At the HISS level, a thin (010)-oriented layer of I5InTl4 (film thickness ~10 Å) shows a calculated smallest valence-to-conduction band gap at the same k-point of 2.610 eV. At the HSEsol level, the (11-20) surface of KClF2 (R-3m) (13.0 Å film) shows a calculated smallest valence-to-conduction band gap at the same k-point of 5.187 eV. According to DFT (PBEsol), the (101) surface of BaCaPb (P4/nmm) (17.8 Å film) (remark: doubtful: the gap is so narrow that the bands may be crossed or inverted) has a calculated smallest valence-to-conduction band gap at the same k-point of 0.164 eV. According to hybrid DFT (HSE06), the (101) surface of Cu2ZnBr4 (I-42m) (10.0 Å film) has a calculated smallest valence-to-conduction band gap at the same k-point of 3.284 eV. At the DFT (r2SCAN) level, KSbSr (P6_3/mmc) shows a calculated smallest valence-to-conduction band gap at the same k-point of 1.048 eV. According to r²SCAN+rVV10, a free-standing 2D crystal of GeInTe (R-3m) (layer number N = 1) has a calculated smallest valence-to-conduction band gap at the same k-point of 0.452 eV. According to HSEsol, a free-standing 2D crystal of P2S6Ti (R3) (2 monolayers) has a calculated smallest valence-to-conduction band gap at the same k-point of 2.302 eV. At the hybrid DFT (HSE06) level, ordered Si0.5Ge0.5 (C2) shows a calculated smallest valence-to-conduction band gap at the same k-point of 1.829 eV. According to HISS, a Ba2CaF6(010) slab (Immm) (8.9 Å thick film) has a calculated smallest valence-to-conduction band gap at the same k-point of 5.263 eV. According to DFT (LDA), SiTe (C2) has a calculated smallest valence-to-conduction band gap at the same k-point of 0.306 eV. According to hybrid DFT (HSE06), a thin (110)-oriented layer of I2Pb3S2 (thickness t ≈ 12 Å (ordered-cell indices), Sn substitution at the outermost Pb sites) has a calculated smallest valence-to-conduction band gap at the same k-point of 2.574 eV. At the DFT (r2SCAN) level, the (100) surface of LuCoO3 perovskite (Pnma) (8.1 Å film) shows a calculated smallest valence-to-conduction band gap at the same k-point of 0.683 eV. At the r²SCAN+D3(BJ)+SOC level, a sheet of Ti2TeSe6 (C2/m) (3 layers) (remark: doubtful: the gap is so narrow that the bands may be crossed or inverted) shows a calculated smallest valence-to-conduction band gap at the same k-point of 0.221 eV. At the hybrid DFT (HSE06) level, an Ag2SiTe3(010) slab (P2_1/c) (7.3 Å thick film) shows a calculated smallest valence-to-conduction band gap at the same k-point of 1.045 eV. According to mTASK, the (110) surface plane of cotunnite (Cl2Pb) (Pnma) (3.6 Å thick film) has a calculated smallest valence-to-conduction band gap at the same k-point of 5.314 eV. As measured, bulk Cl2Pb (orthorhombic, Pnma) has a band gap of 4.86 eV (5 K, from n=1 and n=2 excitons, assumed hydrogenic, exciton series). At the r²SCAN+D3(BJ) level, a Li3NbO4(100) slab (I4/mmm) (6.1 Å thick film) shows a calculated smallest valence-to-conduction band gap at the same k-point of 2.080 eV.